r²SCAN gives rhombohedral Ba2AlRuO6 (R-3m, no. 166) (T = 300 K) an intragrain lattice thermal conductivity along a for a grain size of 100 nm of 3.4 W m-1 K-1, a lattice thermal conductivity along the b axis within a single 100 nm grain of 3.4 W m-1 K-1 and a κL ∥ c (within one 100 nm grain) of 4.3 W m-1 K-1.
r²SCAN gives Sr5Co2N4 (P4/ncc) (at 300 K) an intragrain lattice thermal conductivity along a for a grain size of 100 nm of 1.5 W m-1 K-1, a lattice thermal conductivity along the b axis within a single 100 nm grain of 1.5 W m-1 K-1 and a κL ∥ c (within one 100 nm grain) of 1.8 W m-1 K-1.